Calculated properties

r2SCAN predicts that Ni6CdZnB4 (001) (C2/m, no. 12) (slab: large) has a DFT-r2SCAN adsorption energy of atomic hydrogen of -0.36 eV, a ΔE_ads(CH3) at the r²SCAN level of 0.76 eV and an E_ads(H) − E_ads(CH3) (r²SCAN) of -1.11 eV.
r2SCAN predicts that CoTi2Te4 (100) (P2/c, no. 13) (slab: large) has a DFT-r2SCAN adsorption energy of atomic hydrogen of -0.36 eV, a ΔE_ads(OH) at the r²SCAN level of -0.61 eV and an E_ads(H) − E_ads(OH) (r²SCAN) of 0.25 eV.
r2SCAN gives Ni4GeAs (210) (P21/m, no. 11) (slab: large) a DFT-r2SCAN adsorption energy of atomic hydrogen of -0.68 eV, a DFT-r2SCAN adsorption energy of atomic chlorine of -1.00 eV and a difference in adsorption energies (H minus Cl) at the r²SCAN level of 0.32 eV.
r2SCAN gives SiC (100) (Pbca, no. 61) (slab: large) a DFT-r2SCAN adsorption energy of atomic hydrogen of -0.71 eV.
r2SCAN predicts that the (001) surface of NiCu2Be2 (P4/mmm) has a DFT-r2SCAN adsorption energy of atomic hydrogen of -0.29 eV, a ΔE_ads(CH3) at the r²SCAN level of 0.72 eV and an E_ads(H) − E_ads(CH3) (r²SCAN) of -1.01 eV.
r2SCAN predicts that Ni5Zn3Ga2 (C2/m, no. 12) (slab: large) has a DFT-r2SCAN adsorption energy of atomic hydrogen of -0.62 eV, a ΔE_ads(CH3) at the r²SCAN level of 0.71 eV and an E_ads(H) − E_ads(CH3) (r²SCAN) of -1.32 eV.
r2SCAN predicts that Pt4ZnGa4Si3 (0001) (R3m, no. 160) (slab: large) has a DFT-r2SCAN adsorption energy of atomic hydrogen of -0.06 eV, a ΔE_ads(CO) at the r²SCAN level of -0.57 eV and an E_ads(H) − E_ads(CO) (r²SCAN) of 0.51 eV.
r2SCAN predicts that Ti3Re2AuHg (001) (I4mm, no. 107) has a DFT-r2SCAN adsorption energy of atomic hydrogen of 0.03 eV.
r2SCAN gives Ti3Mo2N6 (0001) (R-3m, no. 166) (slab: large) a DFT-r2SCAN adsorption energy of atomic hydrogen of -1.39 eV, a ΔE_ads(OH) at the r²SCAN level of -1.24 eV and an E_ads(H) − E_ads(OH) (r²SCAN) of -0.15 eV.
r2SCAN gives HfPd2Pt6 (0001) (P-31m, no. 162) (slab: large) a DFT-r2SCAN adsorption energy of atomic hydrogen of -0.45 eV, a ΔE_ads(OH) at the r²SCAN level of 1.00 eV and an E_ads(H) − E_ads(OH) (r²SCAN) of -1.45 eV.
r2SCAN gives the (111) surface of NiPtSi (P4/nmm) (slab: large) a DFT-r2SCAN adsorption energy of atomic hydrogen of -0.42 eV, a DFT-r2SCAN adsorption energy of atomic sulfur of -1.36 eV and a difference in adsorption energies (H minus S) at the r²SCAN level of 0.94 eV.
r2SCAN gives CaNiSi (210) (P213, no. 198) (slab: large) a DFT-r2SCAN adsorption energy of atomic hydrogen of -0.77 eV, a DFT-r2SCAN adsorption energy of atomic nitrogen of -1.31 eV and a difference in adsorption energies (H minus N) at the r²SCAN level of 0.54 eV.
r2SCAN gives TiNb3O4 (100) (Pm-3n, no. 223) (slab: large) a DFT-r2SCAN adsorption energy of atomic hydrogen of -0.52 eV.
r2SCAN predicts that the (001) surface of CoCu2Ga7 (P4/mnc) (slab: large) has a DFT-r2SCAN adsorption energy of atomic hydrogen of -0.63 eV, a ΔE_ads(CH3) at the r²SCAN level of 0.26 eV and an E_ads(H) − E_ads(CH3) (r²SCAN) of -0.88 eV.
r2SCAN predicts that the (001) surface of Cu4Pt5IrTe11I4 (C2/m) (slab: large) has a DFT-r2SCAN adsorption energy of atomic hydrogen of -0.32 eV, a DFT-r2SCAN adsorption energy of atomic sulfur of -1.11 eV and a difference in adsorption energies (H minus S) at the r²SCAN level of 0.79 eV.
r2SCAN gives PdBi2 (101) (Pnnm, no. 58) (slab: large) a DFT-r2SCAN adsorption energy of atomic hydrogen of 0.33 eV, a ΔE_ads(CO) at the r²SCAN level of -0.48 eV and an E_ads(H) − E_ads(CO) (r²SCAN) of 0.81 eV.
r2SCAN predicts that Pd2PtB (Pnma) (remark: −0.57 eV and −0.66 eV on other faces) has a DFT-r2SCAN adsorption energy of atomic hydrogen of -0.45 eV.
r2SCAN gives HfTi3N4 (0001) (P63/mmc, no. 194) a DFT-r2SCAN adsorption energy of atomic hydrogen of -0.99 eV, a DFT-r2SCAN adsorption energy of atomic sulfur of -2.33 eV and a difference in adsorption energies (H minus S) at the r²SCAN level of 1.33 eV.
r2SCAN predicts that NiPtGe (001) (P4/nmm, no. 129) (slab: large) has a DFT-r2SCAN adsorption energy of atomic hydrogen of -0.30 eV, a ΔE_ads(CO) at the r²SCAN level of -1.53 eV and an E_ads(H) − E_ads(CO) (r²SCAN) of 1.23 eV.
r2SCAN gives Sr4La12Ni16Sn29Sb3 (001) (Cmm2, no. 35) (slab: large) a DFT-r2SCAN adsorption energy of atomic hydrogen of -0.20 eV, a ΔE_ads(CO) at the r²SCAN level of -0.46 eV and an E_ads(H) − E_ads(CO) (r²SCAN) of 0.27 eV.
r2SCAN predicts that rock-salt YBi (100) (slab: large) has a DFT-r2SCAN adsorption energy of atomic hydrogen of 0.80 eV, a ΔE_ads(CO) at the r²SCAN level of -0.69 eV and an E_ads(H) − E_ads(CO) (r²SCAN) of 1.49 eV.
r2SCAN predicts that Ti2TaC3 (Immm) (slab: large) has a DFT-r2SCAN adsorption energy of atomic hydrogen of -0.17 eV.
r2SCAN gives FePd3Cd (010) (Cmmm, no. 65) (slab: large) a DFT-r2SCAN adsorption energy of atomic hydrogen of -0.09 eV, a DFT-r2SCAN adsorption energy of atomic oxygen of 1.59 eV and a difference in adsorption energies (H minus O) at the r²SCAN level of -1.68 eV.
r2SCAN gives CaPdIn2 (010) (Cmcm, no. 63) (slab: large) a DFT-r2SCAN adsorption energy of atomic hydrogen of -0.09 eV, a ΔE_ads(CO) at the r²SCAN level of -0.81 eV and an E_ads(H) − E_ads(CO) (r²SCAN) of 0.72 eV.
r2SCAN predicts that Hf2CuZnGe2 (112) (Immm, no. 71) (slab: large) has a DFT-r2SCAN adsorption energy of atomic hydrogen of -0.35 eV.
r2SCAN predicts that the (11-20) surface of Li5Au4 (P-3m1) (slab: large) (remark: relaxed again to a volume 8% larger than its try's) has a DFT-r2SCAN adsorption energy of atomic hydrogen of -0.23 eV.
r2SCAN predicts that Ni3ZnB2 (001) (C2/m, no. 12) (slab: large) has a DFT-r2SCAN adsorption energy of atomic hydrogen of -0.23 eV, a DFT-r2SCAN adsorption energy of atomic sulfur of -1.65 eV and a difference in adsorption energies (H minus S) at the r²SCAN level of 1.42 eV.
r2SCAN gives MnFeGe (210) (Pnma, no. 62) (slab: large) a DFT-r2SCAN adsorption energy of atomic hydrogen of -0.71 eV.
r2SCAN gives Pt6TiV3Te3Se9S8 (0001) (P3, no. 143) (slab: large) a DFT-r2SCAN adsorption energy of atomic hydrogen of -0.32 eV, a ΔE_ads(OOH) at the r²SCAN level of 4.32 eV and an E_ads(H) − E_ads(OOH) (r²SCAN) of -4.64 eV.
r2SCAN gives Pd7IrS8 (100) (P-4, no. 81) (slab: large) a DFT-r2SCAN adsorption energy of atomic hydrogen of -0.49 eV, a DFT-r2SCAN adsorption energy of atomic sulfur of 0.06 eV and a difference in adsorption energies (H minus S) at the r²SCAN level of -0.55 eV.
r2SCAN predicts that the (001) surface of Mn2Al3 (I4/mmm) (slab: large) has a DFT-r2SCAN adsorption energy of atomic hydrogen of -0.32 eV, a DFT-r2SCAN adsorption energy of atomic nitrogen of -1.34 eV and a difference in adsorption energies (H minus N) at the r²SCAN level of 1.02 eV.
r2SCAN predicts that Nb3Cu2Tl2 (100) (P4/mmm, no. 123) (slab: large) has a DFT-r2SCAN adsorption energy of atomic hydrogen of -1.06 eV.